Simulation summary

Compound, Symmetry, Case, Functional, "ωE (stiffest axis, all other atoms clamped) [cm^-1]", Einstein wavenumber along the intermediate principal axis (all other atoms fixed) [cm^-1], "ν̃_E (softest axis, all other atoms fixed) [cm^-1]"
4H-SiC, P63mc, "Mg on Si's site next to interstitial C, 4H polytype, charge -1, Cs symmetry, atom: the defect's C, with 1 C, 2 Si and 1 Mg as neighbours", r²SCAN, 1372, 544, 468